DFT results

formula; space group; system; functional; remark; result
CaF2; Fm-3m; B migration by the interstitial mechanism, path: the lowest for long-range travel, charge -1; r2SCAN; "a rival form or path lies close; the supercell may bias an open shell's anisotropy; not checked against measurements"; "minimum ∂Em/∂ε_biax over orientations, (001) plane, tensile strain positive -66 meV/%; highest slope of migration energy vs. tensile biaxial strain in the (001) plane among hop orientations 37 meV/%; minimum strain derivative of the migration barrier over orientations, uniaxial stress along [110] (tensile strain positive) -83 meV/%; maximum strain derivative of the migration barrier over orientations, uniaxial stress along [110] (tensile strain positive) 48 meV/%"
wurtzite gallium nitride; P63mc; Mo(i) diffusion, path: the lowest for long-range travel within one plane, charge +2; PBEsol; "a rival form or path lies close; the supercell may bias an open shell's anisotropy; not checked against measurements"; "∂Em/∂ε_biax in the (001) plane, tensile strain positive -8 meV/%; minimum strain derivative of the migration barrier over orientations, uniaxial stress along [100] (tensile strain positive) -32 meV/%; maximum strain derivative of the migration barrier over orientations, uniaxial stress along [100] (tensile strain positive) 21 meV/%"
θ-Al2O3; C2/m; Fe migration by the interstitial mechanism, path: the lowest for long-range travel along one line, charge +1; r2SCAN; "the supercell may bias an open shell's anisotropy; not checked against measurements"; "∂Em/∂ε_biax in the (001) plane, tensile strain positive 8 meV/%; strain derivative of the migration barrier for uniaxial stress along [100] (tensile strain positive) -6 meV/%"
hafnon (hafnium silicate); -; Ag(i) diffusion, path: the lowest for long-range travel along one line, charge 0; HSE06; "a rival form or path lies close; the supercell may bias an open shell's anisotropy; not checked against measurements"; "∂Em/∂ε_biax in the (001) plane, tensile strain positive 26 meV/%; strain derivative of the migration barrier for uniaxial stress along [100] (tensile strain positive) 12 meV/%"
cubic Y2O3; Ia-3; Ru migration by the interstitial mechanism, path: the lowest for long-range travel, charge +2; PBEsol; "a change of spin could lower the barrier; the supercell may bias an open shell's anisotropy; not checked against measurements"; "minimum ∂Em/∂ε_biax over orientations, (001) plane, tensile strain positive -184 meV/%; highest slope of migration energy vs. tensile biaxial strain in the (001) plane among hop orientations 108 meV/%; minimum strain derivative of the migration barrier over orientations, uniaxial stress along [110] (tensile strain positive) -159 meV/%; maximum strain derivative of the migration barrier over orientations, uniaxial stress along [110] (tensile strain positive) 94 meV/%"
rhombohedral lanthanum aluminate; -; interstitial vanadium diffusion, path: the lowest for long-range travel along one line, charge +2; r2SCAN; "rough, as the host's stress is far from linear; a rival form or path lies close; the supercell may bias an open shell's anisotropy; not checked against measurements"; "∂Em/∂ε_biax in the (001) plane, tensile strain positive -170 meV/%; minimum strain derivative of the migration barrier over orientations, uniaxial stress along [100] (tensile strain positive) -281 meV/%; maximum strain derivative of the migration barrier over orientations, uniaxial stress along [100] (tensile strain positive) 132 meV/%"
α-quartz germanium dioxide; -; interstitial vanadium diffusion, path: the lowest for long-range travel along one line, charge +2; DD-r²SCAN; "a rival form or path lies close; the supercell may bias an open shell's anisotropy; not checked against measurements"; "∂Em/∂ε_biax in the (001) plane, tensile strain positive 5 meV/%; minimum strain derivative of the migration barrier over orientations, uniaxial stress along [100] (tensile strain positive) -36 meV/%; maximum strain derivative of the migration barrier over orientations, uniaxial stress along [100] (tensile strain positive) 33 meV/%"